Calculations on an isolated W adatom at the B-type step (triangular microfacet) on Ir(111) with DFT-PBEsol (remark: the adatom is metastable, as it's lower once it enters or rearranges the surface) yield an energy at the lower step edge relative to the terrace of -1.129 eV.